Calculated properties

bare Mo(110) versus amorphous SiO2 with 4.1 OH per nm², initial uptake of MoOCl4 after the inhibitor aniline (100 Pa; a full layer wherever it stays), precursor at 10 Pa
functional: transition-state theory on r2SCAN+rVV10 (no better than guessing on published processes)
remark: this method missed its lab check on sticking probabilities; first steps on ideal surfaces, not a film's selectivity; one patch of a glass that a learned potential made; the limits are for a further step that takes 1 s or no time; the slab has a lower form; this approach missed its lab check on selectivity; uptake on Mo(110) may be too high
lower bound on log10(r_uptake on Mo(110) / r_uptake on SiO2) at 550 °C: -0.4
orders of magnitude by which uptake on Mo(110) is faster than on SiO2 at 550 °C, upper limit: 2.3